Computed values

We ran r²SCAN+rVV10 on the band of the wag of SiH2 bonded to two Si (one mode per cell) at the reacting site before the step SiH2* → Si* + H2(g) (bridging the two atoms of one dimer (Si and Si)) on otherwise pristine 2×1-reconstructed silicon (001) surface (2.4 nm² cell) and found that its harmonic wavenumber is 569 cm-1.

When the band of the antisymmetric deformation of CH3 bonded to O (mixed with the umbrella of CH3 bonded to O; 16 modes per cell) on alpha-cristobalite SiO₂ (101) surface carrying 4.9 × 10¹⁴ OCH₃/cm² (1.6 nm² cell) is calculated with DFT-PBEsol (remark: such values missed their lab check in r2SCAN+rVV10), the harmonic wavenumber (intensity-weighted mean) is 1426 cm-1.

When the band of the bend of OH bonded to two Al (the 2nd highest in wavenumber of 3 such; 2 modes per cell) at the reacting site after the step O-H* + SiMe3(NMe2) → O-SiMe3* + HNMe2 on surface-hydroxylated α-Al₂O₃(0001) with bridge-bonded OH at an areal density of 15.3 nm⁻² (1.4 nm² cell) is calculated with rev-vdW-DF2 (remark: such values missed their lab check in r2SCAN+rVV10; the product may have lower forms; less sure, as it couples to atoms that were held), the harmonic wavenumber (intensity-weighted mean) is 813 cm-1.

When the (Si_{Hf}–W_{Hf}) defect complex in monoclinic HfO₂ (space group P2₁/c) (charge +2, C1 symmetry, local vibrational mode: the highest of 2, mainly a stretch of O-Si) is calculated with RPBE at r²SCAN's lattice (remark: its lab check passed, but had no case like this), the harmonic wavenumber is 936 cm-1.

When the band of the wag of NH2 bonded to Al and Hf (mixed with the twist of NH2 bonded to Al and Hf; 2 modes per cell) at the reacting site after the step N-H* + Hf(NEtMe)4 → N-Hf(NEtMe)3* + HNEtMe on NH₂/H-terminated AlN(101̄0) (one NH₂ on each surface Al, one H on each surface N) (0.9 nm² cell) is calculated with rev-vdW-DF2 (remark: the product may have lower forms), the harmonic wavenumber (intensity-weighted mean) is 847 cm-1.

When the band of the antisymmetric N-H stretch of hydrogen-bonded NH2 bonded to Si (one mode per cell) at the reacting site before the step N-MoCl4* + NH3 → N-MoCl3(NH2)* + HCl (earlier: MoCl5 binds at N-H and loses Cl as HCl; one surface proton had also moved) on (0001) surface of β-Si₃N₄ bearing 6.0 NH₂ and 6.0 NH per square nanometer (1.5 nm² cell) is calculated with DFT-PBEsol (remark: such values missed their lab check in r2SCAN+rVV10), the harmonic wavenumber is 3401 cm-1.

We ran DFT-r2SCAN on the (Si_{Hf}–Hᵢ) defect complex in zircon-type HfO₄Si (charge -1, C1 symmetry, local vibrational mode: the 2nd highest of 4, a bend or wag of H across its bond to Si, in a phonon gap) (remark: its lab check passed, but had no case like this) and found that its harmonic wavenumber is 850 cm-1, its harmonic wavenumber (³⁰Si in place of ²⁸Si at the defect's Si) is 849 cm-1 and its harmonic wavenumber (¹⁸O in place of ¹⁶O at an O 1.67 Å from the defect's Si) is 844 cm-1.

When the (Hf_{Ga}–Hᵢ) defect complex in β-Ga₂O₃ (space group C2/m) (charge 0, at a 6-fold site of Ga, Cs symmetry, local vibrational mode: the 3rd highest of 3) is calculated with HSE06 at r²SCAN's lattice, the harmonic wavenumber (80-site cell, one k-point) is 1156 cm-1.

When the (Si_{Zr}–Hᵢ) defect complex in monoclinic O₂Zr (space group P2₁/c) (charge -1, C1 symmetry, local vibrational mode: the highest of 6, mainly a stretch of Si-H) is calculated with DFT-r2SCAN, the harmonic wavenumber is 2700 cm-1, the harmonic wavenumber (D in place of the defect's H) is 1942 cm-1 and the harmonic wavenumber (³⁰Si in place of ²⁸Si at the defect's Si) is 2697 cm-1.

When the band of the antisymmetric Mo-O stretch of O bonded to Mo and Zn (one mode per cell) at the reacting site after the step O-H* + MoO2Cl2 → O-MoO2Cl* + HCl on hydroxylated (0001) surface of wurtzite ZnO with 5.6 bridging OH groups per nm² (1.1 nm² cell) is calculated with DFT-PBEsol (remark: such values missed their lab check in r2SCAN+rVV10; the slab has an unscreened polarization field; the product may have lower forms), the harmonic wavenumber is 806 cm-1.

When the band of the symmetric P-H stretch of PH2 bonded to Ge (one mode per cell) at the reacting site after the step PH3(g) → PH2* + H* (at two bonded surface atoms (bare Ge and bare Ge)) on Ge(110) with adsorbed H covering the rest of the surface (1.4 nm² cell) is calculated with r²SCAN+rVV10 (remark: the product may have lower forms), the harmonic wavenumber is 2371 cm-1, the anharmonic wavenumber (Morse estimate) is 2280 cm-1 and the harmonic wavenumber with D in place of H is 1701 cm-1.

We ran RPBE at r²SCAN's lattice on interstitial N next to interstitial N in wurtzite GaN (space group P63mc) (charge +2, Cs symmetry, local vibrational mode: the 3rd highest of 8 found about its light atoms, mainly a stretch of N-N) (remark: the defect has a further local mode, which wasn't calculated) and found that its harmonic wavenumber is 1128 cm-1.